1. Ru(0001) with a quarter monolayer of atomic oxygen adsorbed at hcp hollows in a (2×2) arrangement, O atom (bonded to P, and to Ru of the surface) of intact adsorbed BuPO3H2, surface concentration Γ = 0.57 nm⁻²: PBEsol ΔSCF on r2SCAN+rVV10 geometries (remark: its lab check passed, but had no case like this) O 1s binding energy (referenced to the Fermi level, calibrated to one measured line) 531.17 eV
2. a Ga vacancy near the interface of HfO2 on GaN(0001), 1.6 Å into the GaN from interface 2, the N face, (000-1), of GaN against HfO2, at a site bonded to 4 N: hybrid DFT (HSE06) (remark: one site in one model; the defect moves or rebonds away from this site; this method missed its lab check) 14N isotropic hyperfine interaction at the main spin-bearing atom, charge state +4 53.2 MHz
3. a-InGaZnO4 at a low density of 5.53 g/cm³, O atom (bonded to 2 Ga; to 2 Ga and 1 Zn without the defect; 3.51 Å from the defect) at an O vacancy (charge +2; the missing O was bonded to 1 In, 1 Ga and 2 Zn; nearest metals Zn at 1.5 Å, Ga at 2.3 Å, In at 2.4 Å, Ga at 3.2 Å and Zn at 3.3 Å): DFT (r2SCAN) (remark: such values missed their lab check; a learned potential made the glass) ¹⁷O QCC (C_Q) 4.63 MHz, asymmetry parameter η of the electric field gradient tensor 0.75
4. zinc-blende GaAs, vacancy-N pair (V_As–N_As), spin-polarized, total moment 0 μB at charge state +1 and 1 μB at charge state 0: DFT (r2SCAN) (remark: one charge is never the lowest (negative U); this method missed its lab check) E(0/1+) - E_VBM 0.54 eV, E_CBM - E(0/1+) 0.42 eV
5. hydroxylated α-Al2O3(0001) surface with 15.3 bridging OH groups per nm², surface Al atom (bonded to 5 O; 1.4 Å below the adsorbate-free surface's top heavy atom; one of 2 alike) beside reacted TaBr5 (turned into Br5HOTa (with OH from the slab, with no bond to the surface)), surface concentration Γ = 0.73 nm⁻²: HSE06 ΔSCF on r2SCAN+rVV10 geometries (remark: its lab check passed, but had no case like this; other products may be lower) ΔE_B(Al 2p3/2) relative to the substrate line 0.45 eV
6. a-In-Ga-O (cation ratio In:Ga = 2:1), Ga atom (bonded to 5 O at 1.84 to 2.00 Å), no defects, quench #7: r2SCAN with semicore states (remark: such values missed their lab check; a learned potential made the glass) quadrupole interaction constant C_Q of the ⁷¹Ga nucleus 10.2 MHz
7. SiO2 on 4H-SiC(11-20), Si atom (bonded to 3 O at 1.62 to 1.63 Å and 1 Si at 2.35 Å; 1.3 Å from the defect's centre; 5.1 Å into the amorphous SiO2 from the interface) at an O vacancy (charge 0; 4.4 Å into the amorphous SiO2 from the interface) in a stack: r2SCAN ΔSCF on HSE06 geometries (remark: atoms' shifts narrowly missed their lab check; one small model of the interface; the frozen core made Si's shifts 12% too large in test molecules; includes this model's interface dipole) Si 2p CLS vs. the mean BE inside defect-free 4H-SiC 1.73 eV
8. Al4Sb3As [P-43m, No. 215], C replacing Sb (C_Sb), atomically ordered alloy: DD-RSH-CAM (remark: this method missed its lab check) most positive stable charge state 0.00 e, lowest value of q among the stable charge states -1 e
9. ZnO (space group P63mc) doped with 2.6×10²¹ cm⁻³ As (6.25% of the Zn sublattice), neutral dopant superlattice, lattice fixed at the undoped r2SCAN value, C_s site, without SOC: LAK on r2SCAN geometries (remark: not checked against measurements) M_rms·V_cell for dopant scattering of electrons (q = 0.60 Å⁻¹, states 1.05 eV from E_c) 150 eV Å³
10. GaP [F-43m, No. 216], primary knock-on phosphorus atom, PKA coordinated by 4 Ga, 144-atom supercell, 0 K, recoil direction [0.17 -1 0.01], 48° from the direction to a bonded neighbor, impact parameter 1.6 Å with the Ga atom 4.2 Å ahead, single trajectory, PKA energy 17.2 eV: r2SCAN molecular dynamics recoil atom kinetic energy after 435.99 fs 0.02 eV
11. amorphous oxide with a metal composition of In:Ga:Zn = 3:2:1, In atom (bonded to 5 O; 3.53 Å from the defect) at an O vacancy (charge +2; the missing O was bonded to 4 In; nearest metals In at 2.4 Å, In at 2.4 Å, In at 2.6 Å, In at 2.7 Å and Ga at 3.3 Å): LAK on r2SCAN geometries (remark: such values missed their lab check, which had only other elements; a learned potential made the glass; includes a lasting rearrangement of the glass) nuclear quadrupole interaction constant C_Q(¹¹⁵In) -152 MHz
12. Mo(CO)6 on an unpassivated rutile SnO2(110) surface, coverage 0.78 × 10¹⁴ cm⁻², molecular state: r2SCAN+rVV10 Q_Bader(adsorbate), net 0.04 e, adsorption-induced vacuum level shift -1.06 eV
13. amorphous Ga-Zn oxide (Ga:Zn = 5:1), Ga atom (bonded to 4 O at 1.83 to 1.87 Å) (the lower in coupling of 2 such), defect-free, quenched sample 8: LAK on r2SCAN geometries (remark: such values missed their lab check; a learned potential made the glass) quadrupole interaction constant C_Q of the ⁷¹Ga nucleus -8.6 MHz
14. β-Si3N4, Rh replacing Si (Rh_Si), charge -2, spin 3/2, about Cs symmetry, nucleus: Si with 4 N at 1.64 to 1.76 Å, 3.08 Å from the atom with the most spin, mean of 2 alike: r2SCAN on HSE06 geometries (remark: the isotropic part lacks core polarization) isotropic hyperfine interaction with the ²⁹Si nucleus -4.52 MHz, A_dip(²⁹Si) (A∥ = A_iso + 2A_dip) 0.47 MHz
15. wurtzite GaN [P6_3mc, No. 186], Cd replacing Ga (Cd_Ga), charge 0, spin 1/2, about Cs symmetry, nucleus: Ga with 4 N at 1.94 to 1.95 Å, 1.95 Å from the atom with the most spin: DD-PBE0 on HSE06 geometries (remark: the isotropic part lacks core polarization) ⁶⁹Ga isotropic hyperfine coupling -78.6 MHz, dipolar hyperfine coupling T(⁶⁹Ga) (A∥ = A_iso + 2T) 1.67 MHz
16. CaAu2 [Imma], (101) top surface, current in that plane and perpendicular to [11-1], single crystal with fully diffuse surfaces: r2SCAN + a Boltzmann size-effect model (remark: not checked against measurements; its bulk resistivity comes from a calculation that missed its lab check) resistivity of a 5 nm wide square wire at 295 K 57.2 μΩ-cm, resistivity of a 10 nm wide square wire at 295 K 35.8 μΩ-cm, resistivity of a 20 nm wide square wire at 295 K 25.1 μΩ-cm
17. the aqueous cleavage of the Si-H bond of SiH2(GeH3)-H (a cluster model of SiGe) by HF2⁻ with NH4⁺, 3 further explicit waters, etchant at 1 mol/L, its parts already together, associative path: PBE0-D3(BJ)/SMD//B3LYP-D4 (remark: this method missed its lab check) Gibbs free energy of the reactant complex relative to the separated reactants at 25 °C 27.4 kJ mol⁻¹, ΔG‡(TS1) relative to separated reactants (Si–F formation + 2 H transfers, 25 °C) 70.8 kJ mol⁻¹, G_rel of the intermediate (adduct, 25 °C, separated reactants as reference) 58.3 kJ mol⁻¹, Gibbs free energy of TS2 (Si–H bond cleavage with H transfer) relative to the separated reactants at 25 °C 74.4 kJ mol⁻¹, relative Gibbs energy of the post-reaction complex (25 °C, separated reactants as zero) -39.2 kJ mol⁻¹
18. polar o-phase (Pca21) Hf0.5Zr0.5O2 (111) film with 6 layers of metal ions and vacuum on both sides, polar axis c, Hf and Zr in alternate planes, with 1 × (OH⁻ added on the positive face and H⁺ added on the negative face), doped with 1 Si for Hf per 45 Å² cell, dopants in the outermost cation layer at the polarization's negative face: one-shot HSE06 on r2SCAN+rVV10 orbitals and geometries (remark: not checked against measurements; includes a lasting rearrangement of the host; sensitive to the arrangement of H; the k-mesh can miss a band edge) ionization potential (IP) on the positive-polarization side 7.34 eV, IE of the P⁻ face 7.60 eV, EA (positive polar face) 2.28 eV, electron affinity (EA) on the face with negative polarisation charge 2.54 eV, theoretical bandgap (counting any surface states) 5.06 eV
19. HOCl + SiH3(GeH3) → HCl + SiH3(OGeH3) (in water), 1 M undissociated species in pure water, implicit solvent only: r2SCAN-D4/SMD//B3LYP-D4 (remark: checked against only a few measurements) Gibbs free energy of reaction at 25 °C -334.8 kJ mol⁻¹
20. aqueous oxidation of the Si-Si bond of Si(OH)3-SiH2CH3 (a cluster model of carbon-doped silicon) by HO2⁻, 1 M etchant, +3 explicit H2O, multi-step oxidation: ωB97M-V/SMD//B3LYP-D4 (remark: this method missed its lab check) Gibbs free energy barrier at 25 °C (largest rise from the reactants or any preceding minimum) 40.4 kJ mol⁻¹, log10 of the Eyring rate constant per bond (s⁻¹) at 25 °C and 1 M etchant 5.7, log_10 of the per-bond second-order Eyring rate constant (M⁻¹ s⁻¹) at 25 °C in the dilute limit 7.7
21. reaction Rh(EtCp)(chd)* → Rh(cyclo[C(CHCH3)CHCHCHCH])(chd)* + H* on Rh(111) precovered with 5.7 NH per nm², 1.57 nm² cell, chd: 1,3-cyclohexadiene: RPBE//rev-vdW-DF2 (remark: the barrier may be too high, as the path starts above the reactants' lowest state; any barrier to entering the layer is left out) TS energy vs. gas-phase reactant 2.61 eV
22. single scandium atom substituted into the iridium lattice 1.8 Å beneath the (100) face: rev-vdW-DF2 (remark: this method missed its lab check on pure metals; the real surface reconstructs, unlike this one) reaction energy ΔE for host + Sc(s) → Sc-substituted host + Ir(s) -2.28 eV, segregation energy relative to the equivalent site 3.8 Å below the surface (negative if this site is favored) -0.32 eV
23. gaseous InCl2Br, name: bromodichloroindium: binary-encounter-Bethe (BEB) theory on G0W0 levels//ωB97X-D3(BJ) (remark: not checked against measurements) electron-impact ionization rate constant (Maxwellian EEDF, T_e = 2 eV) 2.9e-16 m³/s, electron-impact ionization rate constant (Maxwellian EEDF, T_e = 3 eV) 2.9e-15 m³/s, electron-impact ionization rate constant (Maxwellian EEDF, T_e = 5 eV) 2e-14 m³/s, electron-impact ionization rate constant (Maxwellian EEDF, T_e = 10 eV) 1.1e-13 m³/s
24. baddeleyite-type HfO2, vacancy-S pair (V_O–S_O), first O site 3-coordinate by Hf, mean 2.08 Å, second O site 3-coordinate by Hf, mean 2.08 Å, spin-only moments 1 μB (charge +3) and 0 μB (charge +2), charge +3 in a higher-lying local minimum: hybrid DFT (HSE06) (remark: it has rearranged away from the named sites; one charge is never the lowest (negative U); such values missed their lab check) Franck–Condon shift d_FC in charge state +3, from the geometry of charge state +2 0.98 eV, S_HR in charge state +3, from the geometry of charge state +2 32, effective vibrational energy ħΩ of the charge +3 state along the +3/+2 configuration coordinate 25 meV, Franck–Condon shift d_FC in charge state +2, from the geometry of charge state +3 1.24 eV, S_HR in charge state +2, from the geometry of charge state +3 38, effective vibrational energy ħΩ of the charge +2 state along the +3/+2 configuration coordinate 28 meV